First-principles data

Within rSCAN, RuCoAl2 (I41/amd) (remark: doubtful: it includes the strain energy of another functional's geometry) is found to have an E_rel (reference: P4/mmm ordering, 33% unlike pairs) of -11.16 meV atom⁻¹.
Within PET-OMAD-S (machine-learned potential), KLaTi2O6 (P4/mmm) (P4/mmm order with 67% unlike pairs) is found to have an E_rel (reference: P4/mmm ordering, 33% unlike pairs) of 1.784 meV atom⁻¹.